{"formula": "CdHgZn2S4", "sg": "P-42m", "case": "shear strain of +5.4% between the [110] and [001] directions", "xc": "r2SCAN", "theoretical band gap [eV]": 1.32}
{"formula": "NaLi3Se2", "sg": "P-4m2", "xc": "MACE-MPA-0 (machine-learned potential)", "elastic constant C44 [GPa]": 16.24, "Poisson's ratio (Hill average)": 0.247, "longitudinal speed of sound in a polycrystal [km/s]": 4.562, "transverse speed of sound in a polycrystal [km/s]": 2.644, "elastic Debye temperature [K]": 318.6}
{"formula": "HfCu2In", "sg": "Fm-3m", "xc": "HSE06", "density of states within about 0.2 eV of the Fermi level [states/eV per atom]": 0.271, "mean Fermi velocity [10⁵ m/s]": 8.796}
{"formula": "InGa4As5", "sg": "I-4m2", "xc": "PBEsol", "shear modulus (Hill average) [GPa]": 38.48, "Young's modulus (Hill average) [GPa]": 96.62, "elastic constant C11 [GPa]": 124.1, "elastic constant C12 [GPa]": 24.52, "elastic constant C13 [GPa]": 48.24, "elastic constant C33 [GPa]": 102.6}
{"formula": "Ca3Zn", "sg": "Pm-3m", "xc": "HSE06", "remark": "doubtful", "mean Fermi velocity [10⁵ m/s]": 4.324}
{"formula": "LaAgMgGa4", "sg": "P4/mmm", "xc": "PET-OMAD-S (machine-learned potential)", "remark": "without LO-TO splitting", "highest zone-center phonon frequency [cm⁻¹]": 219}
{"formula": "LT-zirconium molybdate", "case": "uniaxial strain ∥ [010]: -1%", "xc": "PBEsol", "lowest optical phonon at the zone centre (negative if imaginary) [cm⁻¹]": 26.73, "mean electronic relative permittivity": 3.767, "long-wavelength refractive index (mean over directions)": 1.941}
{"formula": "Zr3Ag3Cu2", "sg": "P-62m", "xc": "PBEsol", "volume [Å³ per atom]": 17.7}
{"formula": "InYSn2", "sg": "P4/mmm", "xc": "SCAN", "remark": "doubtful", "mean Fermi velocity [10⁵ m/s]": 7.816}
{"formula": "Pb7S3Se4", "sg": "R3m", "xc": "PBEsol", "elastic constant C33 [GPa]": 80.52, "elastic constant C44 [GPa]": 49.12, "Poisson's ratio (Hill average)": 0.266, "longitudinal speed of sound in a polycrystal [km/s]": 3.472, "transverse speed of sound in a polycrystal [km/s]": 1.962, "elastic Debye temperature [K]": 216.0}
{"formula": "Li3PSe4 (lithium tetraselenophosphate)", "sg": "I-42m", "xc": "SevenNet-0 (machine-learned potential)", "volume [Å³ per atom]": 23.9}
{"formula": "CoIrGe2", "sg": "Pmn21", "case": "uniaxial strain ∥ [010]: -2%", "xc": "PET-MAD-S 1.6 (machine-learned potential)", "energy relative to the unstrained cell [meV/atom]": 4.454, "uniaxial stress, positive in tension [GPa]": -5.144}
{"formula": "KAgGeCl6", "sg": "F-43m", "xc": "HSE06", "formation energy [eV per atom]": -1.01}
{"formula": "YIn2AlN4", "sg": "Cmmm", "xc": "SevenNet-0 (machine-learned potential)", "remark": "without LO-TO splitting", "highest zone-center phonon frequency [cm⁻¹]": 575}
{"formula": "WMoPt2", "sg": "I4/mmm", "case": "keeping the WMoRh2 lattice", "xc": "HSE06", "density of states within about 0.2 eV of the Fermi level [states/eV per atom]": 0.590, "mean Fermi velocity [10⁵ m/s]": 4.530}
{"formula": "ZnO (zinc oxide)", "sg": "P63mc", "case": "(11-20) biaxial strain, ε = -0.5%", "xc": "r²SCAN+D4", "energy relative to the unstrained cell [meV/atom]": 0.338, "mean in-plane stress, positive in tension [GPa]": -0.924}